First-principles data

ScTaO4 (P-4m2); GW (G0W0 from PBE); calculated energy gap 3.98 eV
ZrTiN2O (Cm), -0.8% uniaxial strain along [100]; PBEsol; cell volume per atom 10.8 Å³ per atom